gaseous BH2(OEt), name: ethoxyborane; binary-encounter-Bethe (BEB) theory on Hartree-Fock orbitals with an ωB97M-V threshold (remark: this method missed its lab check); peak total electron-impact ionization cross section: 9.02 Å²
gaseous Mo(CO)5(CNMe), name: pentacarbonyl(methyl isocyanide)molybdenum; binary-encounter-Bethe (BEB) theory on G0W0 levels//ωB97X-D3(BJ) (remark: not checked against measurements); peak total electron-impact ionization cross section: 28.5 Å²; electron energy at the peak of the ionization cross section: 82 eV